DFT results

- Er5GaS4 (I4/m): r2SCAN+rVV10 elongation of the Wulff shape 1.03, flatness of the equilibrium crystal habit 1, Wulff-averaged surface energy 0.99 J/m^2, formation energy ΔE_f for a 5 nm crystallite -1.827 eV/atom, ECS sphericity 0.84
- La3Cu2In3 (C2/m): r2SCAN+rVV10 elongation of the Wulff shape 1.09, flatness of the equilibrium crystal habit 1.13, area fraction of the dominant facet family in the Wulff shape 19 %, Wulff-averaged surface energy 1.05 J/m^2, formation energy ΔE_f for a 5 nm crystallite -0.260 eV/atom, ECS sphericity 0.94
- Ba2HfO4 (I4/mmm): r2SCAN elongation of the Wulff shape 1, flatness of the equilibrium crystal habit 1.6, area fraction of the dominant facet family in the Wulff shape 44 %, Wulff-averaged surface energy 0.85 J/m^2, formation energy ΔE_f for a 5 nm crystallite -3.298 eV/atom, ECS sphericity 0.86
- ordered Mg0.25Zn0.75Se (I-42m): r2SCAN+rVV10 elongation of the Wulff shape 1, flatness of the equilibrium crystal habit 1.02, area fraction of the dominant facet family in the Wulff shape 66 %, Wulff-averaged surface energy 0.56 J/m^2, formation energy ΔE_f for a 5 nm crystallite -0.863 eV/atom, ECS sphericity 0.909
- CaLa4N4 (I4/m): r2SCAN+rVV10 elongation of the Wulff shape 1, flatness of the equilibrium crystal habit 1.077, area fraction of the dominant facet family in the Wulff shape 32 %, Wulff-averaged surface energy 0.85 J/m^2, formation energy ΔE_f for a 5 nm crystallite -1.243 eV/atom, ECS sphericity 0.93
- ordered V5Ge1.5Si1.5 (Fmm2): r2SCAN elongation of the Wulff shape 1.06, flatness of the equilibrium crystal habit 1.12, area fraction of the dominant facet family in the Wulff shape 28 %, Wulff-averaged surface energy 2.116 J/m^2, formation energy ΔE_f for a 5 nm crystallite -0.281 eV/atom, ECS sphericity 0.97
- Sc2TaN3 (Pnma): r2SCAN+rVV10 elongation of the Wulff shape 1, flatness of the equilibrium crystal habit 1.073, Wulff-averaged surface energy 1.79 J/m^2, formation energy ΔE_f for a 5 nm crystallite -1.796 eV/atom, ECS sphericity 0.82
- Sc2RuAl3 (P63/mmc): r2SCAN elongation of the Wulff shape 1.26, flatness of the equilibrium crystal habit 1, area fraction of the dominant facet family in the Wulff shape 36 %, Wulff-averaged surface energy 1.67 J/m^2, formation energy ΔE_f for a 5 nm crystallite -0.474 eV/atom, ECS sphericity 0.96
- MgMnBi (P21/m): r2SCAN elongation of the Wulff shape 1.05, flatness of the equilibrium crystal habit 1.37, area fraction of the dominant facet family in the Wulff shape 45 %, Wulff-averaged surface energy 0.493 J/m^2, formation energy ΔE_f for a 5 nm crystallite -0.021 eV/atom, ECS sphericity 0.87
- layered perovskite strontium orthotitanate: r2SCAN+U elongation of the Wulff shape 1, flatness of the equilibrium crystal habit 1.26, area fraction of the dominant facet family in the Wulff shape 38 %, Wulff-averaged surface energy 0.97 J/m^2, formation energy ΔE_f for a 5 nm crystallite -3.258 eV/atom, ECS sphericity 0.88
- Nb3NiSi3 (C2/m): r2SCAN elongation of the Wulff shape 1.05, flatness of the equilibrium crystal habit 1.04, area fraction of the dominant facet family in the Wulff shape 16 %, Wulff-averaged surface energy 2.06 J/m^2, formation energy ΔE_f for a 5 nm crystallite -0.453 eV/atom, ECS sphericity 0.94
- Hf6Zn6N (Fd-3m): r2SCAN elongation of the Wulff shape 1, flatness of the equilibrium crystal habit 1, Wulff-averaged surface energy 1.918 J/m^2, formation energy ΔE_f for a 5 nm crystallite -0.314 eV/atom, ECS sphericity 0.97
- indium germanate (Fd-3m): r2SCAN elongation of the Wulff shape 1, flatness of the equilibrium crystal habit 1, Wulff-averaged surface energy 1.315 J/m^2, formation energy ΔE_f for a 5 nm crystallite -1.727 eV/atom
- ZrBi (Cmcm): r2SCAN elongation of the Wulff shape 1.07, flatness of the equilibrium crystal habit 1.28, area fraction of the dominant facet family in the Wulff shape 31 %, Wulff-averaged surface energy 0.905 J/m^2, formation energy ΔE_f for a 5 nm crystallite -0.289 eV/atom, ECS sphericity 0.91
- Sc10Sn3Te3 (P-62m): r2SCAN elongation of the Wulff shape 1, flatness of the equilibrium crystal habit 1.1, area fraction of the dominant facet family in the Wulff shape 52 %, Wulff-averaged surface energy 0.92 J/m^2, formation energy ΔE_f for a 5 nm crystallite -0.686 eV/atom, ECS sphericity 0.93
- LiMn2I6 (P-31m): r2SCAN+rVV10 elongation of the Wulff shape 1, flatness of the equilibrium crystal habit 1.73, area fraction of the dominant facet family in the Wulff shape 35 %, Wulff-averaged surface energy 0.17 J/m^2, formation energy ΔE_f for a 5 nm crystallite -0.781 eV/atom, ECS sphericity 0.88